Formula  Case  Method  Mean separation of the defect's phosphorus atom from 3 neighbouring oxygen atoms [Å]
zircon-type HfSiO4  P–Y complex (P_{Si}–Y_{Hf}), charge state -2, C1 symmetry  PBEsol at r²SCAN's lattice  1.584